Computed values

| compound | symmetry | functional | remark | transverse elastic wave velocity in the polycrystal [km s⁻¹] | Debye temperature (elastic) [K] |
|---|---|---|---|---|---|
| rhombohedral MgZnGe2O6 | R3 | PET-OMAD-S (machine-learned potential) | - | 3.750 | 582.0 |
| monoclinic LiAg2NbSe3S | Cm | PBEsol | - | 1.449 | 158.9 |
| Al2STe2 | Imm2 | PBEsol | - | 2.055 | 221.8 |
| triclinic Zn2Ge2P2SbAs | P1 | CAM-B3LYP | - | 3.211 | 373.4 |
| CrLi8 | I4/mmm | PBEsol | - | 2.752 | 343.4 |
| InGaAl2Sb4 | P-4m2 | PBEsol | - | 2.333 | 248.3 |
| Ti2RuCu | P4/mmm | PBEsol | - | 2.650 | 368.5 |
| orthorhombic SrCaSnO4 | Pmc2_1 | HISS | - | 3.526 | 489.1 |
| tetragonal BaCaW2O8 | I-4 | PBEsol | - | 2.034 | 277.5 |
| tetragonal Cs2Li4BrCl5 | I-42m | PBEsol | - | 1.856 | 210.2 |
| orthorhombic Ti3Cu | Immm | PBEsol | - | 2.265 | 308.4 |
| orthorhombic CsAuZnTe2 | Cmme | PBEsol | - | 0.872 | 91.06 |
| Cd5ZnTe2S2Se2 | Cm | Stillinger-Weber (force field) | - | 2.291 | 251.2 |
| Fe6SnSi | P4/mmm | r2SCAN | doubtful: it relaxed to a cell whose proportions differ from the given one's by over 8% | 1.989 | 288.4 |
| monoclinic K2ScSbS4 | P2/m | PBEsol | - | 3.025 | 347.2 |
| monoclinic KNa5O2S | Cm | r2SCAN | - | 2.688 | 321.0 |